Relaxed structures from a DFT study of Ir on Si's site at the perfect 60° dislocation in Si (Fd-3m)

They can include metastable forms and reference structures, such as a clean host or a free molecule. Learned potentials proposed many of the starting structures, and made any amorphous part.

The defect in the dipole's cell (IrSi575, net moment 1 μB), relaxed in r2SCAN:
576
Lattice="18.2425 -18.9558 -1.0481 21.6862 18.9558 0.6063 0 0 15.3992" pbc="T T T"
Si 23.821 -0.414 -0.154
Si 17.63 -2.763 -0.058
Si 25.945 0.451 -0.131
Si 19.811 -16.199 0
Si 15.429 -15.434 0.037
Si 22.099 -15.399 0.016
Si 20.047 -6.725 0.05
Si 15.479 -3.6 0.006
Si 22.108 -3.564 -0.027
Si 24.315 -2.742 0
Si 15.616 -13.085 0.118
Si 22.269 -13.03 0.067
Si 17.826 -12.254 0.078
Si 24.544 -12.265 0.11
Si 17.881 -9.894 0.099
Si 24.595 -9.868 0.109
Si 20.094 -9.087 0.078
Si 13.496 -6.84 0.138
Si 26.85 -6.635 0.129
Si 15.638 -5.954 0.083
Si 22.259 -5.927 0.053
Si 11.299 -3.185 0.138
Si 13.53 -9.159 0.165
Si 26.851 -9.065 0.171
Si 29.1 -5.738 0.193
Si 29.108 -3.274 0.153
Si 11.33 -9.895 0.328
Si 10.895 -0.936 0.328
Si 31.55 -2.631 0.363
Si 9.127 -6.155 0.469
Si 38.792 -0.424 0.505
Si 32.261 -0.334 0.484
Si 34.517 0.393 0.525
Si 6.913 -6.802 0.587
Si 9.144 -3.867 0.579
Si 4.993 -2.746 0.749
Si 34.878 2.74 0.682
Si 30.758 3.814 0.875
Si 33.005 6.754 0.864
Si 5.435 -0.41 0.964
Si 7.711 0.31 1.036
Si 1.142 0.413 0.966
Si 30.791 6.103 0.972
Si 8.398 2.621 1.133
Si 28.598 9.844 1.114
Si 29.074 0.852 1.342
Si 28.607 3.103 1.3
Si 10.844 3.291 1.345
Si 10.842 5.746 1.299
Si 26.47 6.72 1.252
Si 13.088 9.063 1.32
Si 26.418 9.063 1.256
Si 24.305 13.066 1.338
Si 17.679 5.911 1.438
Si 24.296 5.933 1.396
Si 13.095 6.636 1.365
Si 19.891 6.709 1.434
Si 19.839 9.072 1.401
Si 15.346 9.861 1.377
Si 22.049 9.879 1.373
Si 22.098 12.238 1.391
Si 15.393 12.256 1.375
Si 17.667 13.02 1.412
Si 24.46 15.418 1.411
Si 15.628 2.725 1.501
Si 17.836 3.546 1.522
Si 24.442 3.59 1.519
Si 17.834 15.388 1.46
Si 20.119 16.188 1.47
Si 22.302 2.742 1.557
Si 13.979 -0.459 1.676
Si 20.536 -0.416 1.74
Si 16.118 0.387 1.669
Si 27.157 -0.308 1.822
Si 22.71 0.402 1.755
Si 16.489 -16.234 1.944
Si 18.733 -15.399 1.931
Si 18.758 -3.57 1.884
Si 14.379 -2.81 1.925
Si 20.942 -2.763 1.876
Si 18.917 -13.04 1.993
Si 21.158 -12.239 1.992
Si 21.214 -9.871 2.003
Si 16.791 -9.1 2.031
Si 23.453 -9.081 2.024
Si 16.737 -6.746 2.009
Si 23.418 -6.702 1.99
Si 18.921 -5.93 1.967
Si 25.653 -5.886 2.032
Si 12.367 -3.91 2.043
Si 25.541 -3.504 1.957
Si 27.781 -2.616 2.022
Si 14.568 -12.263 2.056
Si 14.607 -9.927 2.086
Si 27.974 -9.916 2.115
Si 30.231 -6.611 2.142
Si 12.435 -6.193 2.116
Si 10.234 -9.168 2.291
Si 32.524 -5.882 2.25
Si 32.649 -3.498 2.29
Si 34.994 -2.761 2.348
Si 31.224 0.692 2.324
Si 10.23 -6.868 2.357
Si 35.515 -0.432 2.443
Si 5.869 -5.972 2.534
Si 8.129 -2.956 2.539
Si 37.776 0.38 2.454
Si 5.942 -3.643 2.637
Si 31.747 2.939 2.744
Si 33.947 3.615 2.655
Si 10.85 -0.9 2.774
Si 34.049 5.943 2.76
Si 2.187 -0.395 2.892
Si 4.476 0.408 2.931
Si 29.713 6.82 2.949
Si 8.57 -0.672 2.954
Si 4.944 2.746 2.99
Si 29.696 9.123 3.018
Si 7.294 3.468 3.059
Si 7.416 5.86 3.093
Si 27.548 6.036 3.207
Si 9.707 6.602 3.2
Si 11.963 9.908 3.225
Si 25.325 9.899 3.18
Si 25.355 12.235 3.232
Si 12.155 2.625 3.327
Si 27.631 3.716 3.328
Si 14.288 5.878 3.311
Si 23.194 6.731 3.318
Si 16.485 9.07 3.312
Si 23.141 9.082 3.288
Si 18.724 9.859 3.326
Si 18.776 12.227 3.334
Si 21.015 13.03 3.327
Si 14.404 3.495 3.393
Si 21.011 5.915 3.364
Si 16.524 6.69 3.35
Si 21.191 15.391 3.385
Si 23.434 16.223 3.363
Si 12.693 0.305 3.504
Si 18.993 2.747 3.474
Si 25.547 2.796 3.452
Si 21.173 3.557 3.461
Si 17.224 -0.424 3.638
Si 19.386 0.4 3.636
Si 23.907 -0.395 3.71
Si 26.065 0.484 3.733
Si 22.108 -3.557 3.824
Si 17.638 -2.767 3.799
Si 19.799 -16.195 3.851
Si 15.459 -15.433 3.891
Si 22.088 -15.394 3.866
Si 22.262 -13.028 3.917
Si 17.833 -12.253 3.929
Si 17.884 -9.892 3.949
Si 20.097 -9.086 3.928
Si 20.048 -6.721 3.898
Si 15.641 -5.958 3.939
Si 22.261 -5.924 3.902
Si 15.491 -3.602 3.852
Si 11.225 -3 3.853
Si 24.322 -2.742 3.852
Si 15.623 -13.079 3.962
Si 24.539 -12.266 3.959
Si 24.589 -9.873 3.959
Si 13.542 -9.184 4.045
Si 26.846 -9.075 4.021
Si 13.513 -6.874 4.043
Si 26.839 -6.65 3.979
Si 29.091 -5.762 4.042
Si 29.083 -3.313 3.997
Si 11.336 -9.907 4.184
Si 31.514 -2.649 4.199
Si 32.096 -0.322 4.246
Si 9.139 -6.097 4.309
Si 34.425 0.402 4.337
Si 6.925 -6.756 4.432
Si 9.139 -3.799 4.405
Si 38.808 -0.43 4.367
Si 34.921 2.732 4.546
Si 5.019 -2.749 4.61
Si 30.8 3.784 4.748
Si 33.012 6.741 4.722
Si 1.133 0.416 4.815
Si 30.798 6.082 4.838
Si 5.535 -0.423 4.851
Si 7.88 0.289 4.971
Si 8.43 2.627 4.992
Si 28.602 9.891 4.965
Si 26.423 6.863 5.091
Si 26.395 9.171 5.102
Si 10.858 3.299 5.202
Si 10.847 5.751 5.153
Si 24.297 5.948 5.24
Si 13.099 6.639 5.215
Si 13.089 9.065 5.171
Si 15.347 9.858 5.23
Si 22.053 9.88 5.222
Si 15.397 12.25 5.229
Si 22.102 12.239 5.241
Si 24.315 13.055 5.183
Si 28.719 2.965 5.265
Si 17.679 5.909 5.29
Si 19.893 6.706 5.287
Si 19.841 9.071 5.251
Si 17.67 13.015 5.264
Si 17.839 15.381 5.313
Si 24.478 15.413 5.265
Si 20.121 16.185 5.321
Si 15.623 2.728 5.355
Si 22.301 2.755 5.402
Si 17.842 3.542 5.384
Si 24.442 3.596 5.36
Si 13.849 -0.5 5.501
Si 16.017 0.378 5.508
Si 20.548 -0.413 5.574
Si 22.708 0.412 5.577
Si 18.763 -3.571 5.739
Si 20.946 -2.76 5.729
Si 27.238 -0.322 5.71
Si 16.485 -16.233 5.812
Si 18.732 -15.404 5.793
Si 18.914 -13.043 5.849
Si 21.156 -12.242 5.847
Si 23.414 -6.705 5.842
Si 18.93 -5.93 5.82
Si 12.297 -3.737 5.808
Si 25.54 -3.507 5.81
Si 14.384 -2.809 5.765
Si 14.588 -12.276 5.913
Si 14.627 -9.951 5.947
Si 21.211 -9.873 5.857
Si 16.799 -9.096 5.883
Si 23.451 -9.085 5.876
Si 16.747 -6.741 5.861
Si 12.39 -6.062 5.933
Si 25.65 -5.89 5.884
Si 27.787 -2.639 5.875
Si 27.973 -9.915 5.966
Si 30.23 -6.612 5.994
Si 10.242 -9.143 6.131
Si 32.522 -5.876 6.096
Si 32.644 -3.488 6.13
Si 10.224 -6.841 6.197
Si 34.99 -2.759 6.191
Si 31.371 0.65 6.236
Si 35.47 -0.423 6.259
Si 37.752 0.383 6.289
Si 5.886 -5.953 6.394
Si 8.191 -2.948 6.414
Si 29.091 0.887 6.396
Si 5.986 -3.624 6.503
Si 34.001 3.623 6.518
Si 31.818 2.936 6.609
Si 34.068 5.949 6.617
Si 2.17 -0.399 6.724
Si 4.438 0.415 6.742
Si 4.942 2.749 6.83
Si 29.712 6.855 6.788
Si 8.773 -0.724 6.912
Si 7.293 3.48 6.898
Si 7.414 5.867 6.939
Si 29.703 9.154 6.858
Si 27.573 3.905 7.043
Si 27.505 6.186 7.012
Si 9.706 6.607 7.049
Si 23.145 9.091 7.141
Si 11.963 9.908 7.077
Si 25.323 9.93 7.056
Si 25.363 12.261 7.097
Si 12.154 2.595 7.184
Si 14.396 3.486 7.245
Si 14.285 5.872 7.164
Si 21.021 5.918 7.219
Si 16.521 6.687 7.201
Si 23.202 6.738 7.169
Si 16.484 9.066 7.163
Si 18.723 9.856 7.176
Si 18.775 12.224 7.186
Si 21.014 13.026 7.176
Si 21.186 15.386 7.234
Si 23.425 16.216 7.204
Si 19.023 2.753 7.335
Si 25.573 2.803 7.28
Si 21.215 3.562 7.332
Si 12.757 0.281 7.429
Si 17.23 -0.414 7.458
Si 23.827 -0.396 7.54
Si 19.409 0.404 7.474
Si 25.963 0.452 7.538
Si 17.634 -2.758 7.645
Si 19.812 -16.202 7.705
Si 22.099 -15.402 7.719
Si 15.484 -3.594 7.708
Si 22.111 -3.556 7.676
Si 24.319 -2.733 7.7
Si 15.449 -15.437 7.767
Si 15.62 -13.086 7.829
Si 22.268 -13.033 7.769
Si 17.829 -12.253 7.785
Si 24.543 -12.269 7.812
Si 17.882 -9.893 7.804
Si 24.592 -9.873 7.811
Si 20.095 -9.085 7.782
Si 13.502 -6.832 7.839
Si 20.048 -6.721 7.753
Si 26.844 -6.644 7.831
Si 15.644 -5.949 7.785
Si 22.261 -5.922 7.755
Si 11.303 -3.177 7.84
Si 13.54 -9.15 7.866
Si 26.849 -9.071 7.873
Si 29.097 -5.753 7.895
Si 29.098 -3.299 7.852
Si 11.341 -9.879 8.028
Si 10.896 -0.929 8.03
Si 31.54 -2.638 8.053
Si 9.132 -6.14 8.173
Si 38.794 -0.426 8.214
Si 32.221 -0.332 8.156
Si 34.493 0.392 8.218
Si 6.917 -6.776 8.29
Si 9.148 -3.855 8.281
Si 4.994 -2.746 8.448
Si 34.906 2.729 8.432
Si 30.812 3.845 8.562
Si 33.02 6.771 8.564
Si 5.436 -0.41 8.664
Si 7.711 0.31 8.735
Si 1.145 0.408 8.67
Si 30.805 6.133 8.677
Si 29.043 0.946 8.842
Si 8.397 2.621 8.832
Si 28.601 9.876 8.82
Si 28.64 3.203 8.941
Si 10.842 3.292 9.044
Si 10.841 5.746 8.999
Si 26.427 6.861 8.97
Si 13.088 9.064 9.021
Si 26.395 9.168 8.973
Si 24.307 13.064 9.041
Si 17.681 5.913 9.139
Si 24.305 5.951 9.096
Si 13.095 6.637 9.065
Si 19.893 6.711 9.135
Si 19.84 9.073 9.101
Si 15.346 9.86 9.078
Si 22.051 9.88 9.074
Si 22.099 12.238 9.091
Si 15.394 12.254 9.077
Si 17.669 13.019 9.113
Si 24.461 15.416 9.112
Si 15.629 2.727 9.202
Si 17.838 3.548 9.226
Si 24.545 3.612 9.233
Si 17.836 15.387 9.163
Si 20.121 16.187 9.172
Si 22.378 2.767 9.28
Si 13.98 -0.455 9.378
Si 20.564 -0.4 9.447
Si 16.119 0.39 9.372
Si 27.203 -0.268 9.48
Si 22.747 0.422 9.466
Si 18.743 -15.4 9.641
Si 18.766 -3.562 9.587
Si 14.382 -2.805 9.627
Si 20.953 -2.75 9.58
Si 16.502 -16.237 9.665
Si 18.921 -13.039 9.697
Si 21.162 -12.235 9.694
Si 21.218 -9.866 9.706
Si 16.786 -9.101 9.734
Si 23.457 -9.074 9.726
Si 16.738 -6.746 9.711
Si 23.425 -6.691 9.691
Si 18.924 -5.924 9.671
Si 25.659 -5.87 9.732
Si 12.37 -3.903 9.744
Si 25.556 -3.482 9.657
Si 27.796 -2.588 9.715
Si 14.554 -12.27 9.76
Si 14.599 -9.934 9.79
Si 27.974 -9.915 9.817
Si 30.23 -6.609 9.846
Si 12.442 -6.183 9.816
Si 32.523 -5.879 9.949
Si 10.247 -9.146 9.991
Si 32.644 -3.492 9.985
Si 34.99 -2.761 10.047
Si 31.156 0.717 9.963
Si 10.239 -6.85 10.059
Si 35.489 -0.428 10.142
Si 5.868 -5.964 10.242
Si 8.128 -2.952 10.242
Si 37.761 0.38 10.155
Si 5.941 -3.638 10.341
Si 33.884 3.605 10.374
Si 10.848 -0.898 10.475
Si 31.658 2.942 10.487
Si 34.031 5.929 10.464
Si 2.191 -0.399 10.595
Si 4.478 0.405 10.633
Si 8.57 -0.67 10.656
Si 4.947 2.744 10.691
Si 29.737 6.874 10.652
Si 29.713 9.165 10.719
Si 7.296 3.467 10.759
Si 7.417 5.859 10.794
Si 27.551 6.171 10.875
Si 9.707 6.603 10.901
Si 11.963 9.909 10.928
Si 25.316 9.924 10.917
Si 12.152 2.625 11.025
Si 27.824 3.903 10.98
Si 14.288 5.878 11.011
Si 23.195 6.732 11.023
Si 16.485 9.071 11.013
Si 23.14 9.084 10.992
Si 18.724 9.859 11.026
Si 18.777 12.227 11.035
Si 25.35 12.253 10.952
Si 21.017 13.029 11.028
Si 14.4 3.495 11.09
Si 21.013 5.917 11.066
Si 16.523 6.691 11.05
Si 21.193 15.389 11.086
Si 23.437 16.218 11.066
Si 12.691 0.306 11.205
Si 19.004 2.747 11.169
Si 25.731 2.888 11.216
Si 21.189 3.56 11.157
Si 17.227 -0.427 11.338
Si 19.392 0.4 11.336
Si 23.982 -0.342 11.417
Si 26.165 0.575 11.415
Si 22.135 -3.527 11.525
Si 17.633 -2.773 11.5
Si 19.811 -16.196 11.554
Si 15.437 -15.432 11.594
Si 22.096 -15.393 11.567
Si 22.267 -13.026 11.617
Si 17.831 -12.25 11.628
Si 17.887 -9.888 11.65
Si 20.102 -9.076 11.628
Si 20.06 -6.708 11.599
Si 15.627 -5.975 11.64
Si 22.276 -5.9 11.602
Si 15.485 -3.614 11.552
Si 11.224 -2.999 11.554
Si 24.356 -2.698 11.554
Si 15.618 -13.079 11.662
Si 24.542 -12.262 11.659
Si 24.594 -9.867 11.659
Si 13.503 -9.223 11.745
Si 26.849 -9.066 11.722
Si 13.495 -6.902 11.743
Si 26.845 -6.636 11.679
Si 29.092 -5.745 11.744
Si 29.094 -3.288 11.692
Si 11.29 -9.973 11.879
Si 31.512 -2.635 11.892
Si 32.03 -0.295 11.917
Si 9.138 -6.097 12.012
Si 34.38 0.409 12.029
Si 6.924 -6.756 12.137
Si 9.138 -3.799 12.107
Si 38.803 -0.431 12.063
Si 5.018 -2.749 12.315
Si 34.886 2.738 12.251
Si 30.358 3.583 12.423
Si 32.924 6.654 12.414
Si 1.131 0.417 12.512
Si 30.698 5.92 12.517
Si 5.537 -0.423 12.554
Si 7.881 0.289 12.673
Si 8.431 2.627 12.693
Si 28.603 9.892 12.671
Ir 28.31 2.453 12.783
Si 26.442 6.839 12.826
Si 26.403 9.154 12.822
Si 10.858 3.299 12.903
Si 10.848 5.75 12.854
Si 24.302 5.952 12.945
Si 13.099 6.639 12.916
Si 13.089 9.065 12.871
Si 15.346 9.861 12.929
Si 22.051 9.878 12.925
Si 22.101 12.238 12.944
Si 15.395 12.254 12.928
Si 24.313 13.058 12.902
Si 15.618 2.724 13.048
Si 17.677 5.907 12.989
Si 19.89 6.706 12.987
Si 19.839 9.071 12.953
Si 17.669 13.015 12.963
Si 17.836 15.381 13.011
Si 24.477 15.414 12.975
Si 20.119 16.184 13.02
Si 22.321 2.759 13.089
Si 17.835 3.539 13.073
Si 24.466 3.603 13.063
Si 13.846 -0.506 13.198
Si 16.013 0.374 13.203
Si 20.565 -0.409 13.269
Si 22.731 0.418 13.273
Si 18.766 -3.57 13.436
Si 20.95 -2.757 13.426
Si 27.305 -0.15 13.445
Si 16.486 -16.231 13.5
Si 18.734 -15.4 13.486
Si 18.918 -13.038 13.544
Si 21.161 -12.233 13.544
Si 23.434 -6.678 13.541
Si 18.929 -5.929 13.518
Si 12.292 -3.749 13.506
Si 25.581 -3.446 13.511
Si 14.377 -2.818 13.463
Si 14.571 -12.279 13.606
Si 14.617 -9.955 13.644
Si 21.22 -9.862 13.554
Si 16.791 -9.098 13.579
Si 23.462 -9.066 13.574
Si 16.745 -6.744 13.559
Si 12.381 -6.077 13.631
Si 25.675 -5.848 13.584
Si 27.84 -2.536 13.568
Si 27.975 -9.911 13.665
Si 30.231 -6.604 13.693
Si 10.225 -9.172 13.827
Si 32.521 -5.867 13.794
Si 32.642 -3.476 13.828
Si 10.216 -6.865 13.893
Si 34.988 -2.755 13.888
Si 35.455 -0.418 13.944
Si 37.744 0.385 13.98
Si 31.423 0.655 13.971
Si 5.885 -5.958 14.098
Si 8.189 -2.951 14.116
Si 5.985 -3.628 14.206
Si 31.674 2.968 14.248
Si 33.896 3.635 14.184
Si 34.046 5.948 14.307
Si 2.169 -0.395 14.423
Si 4.438 0.417 14.442
Si 29.194 0.921 14.368
Si 4.947 2.75 14.532
Si 29.696 6.801 14.469
Si 8.772 -0.727 14.614
Si 7.296 3.482 14.599
Si 27.639 3.637 14.65
Si 7.417 5.869 14.638
Si 29.69 9.108 14.552
Si 27.547 5.973 14.672
Si 9.707 6.609 14.749
Si 23.145 9.087 14.843
Si 11.964 9.913 14.776
Si 25.333 9.904 14.772
Si 25.367 12.243 14.807
Si 12.154 2.592 14.883
Si 14.396 3.483 14.943
Si 14.284 5.87 14.863
Si 21.018 5.915 14.917
Si 16.519 6.686 14.9
Si 23.2 6.735 14.872
Si 16.482 9.066 14.862
Si 18.72 9.856 14.876
Si 18.773 12.224 14.885
Si 21.012 13.026 14.877
Si 21.184 15.386 14.933
Si 23.421 16.222 14.907
Si 19.006 2.748 15.019
Si 25.534 2.789 15.009
Si 21.192 3.556 15.006
Si 12.755 0.276 15.127
Si 17.225 -0.42 15.151
Si 19.403 0.4 15.163
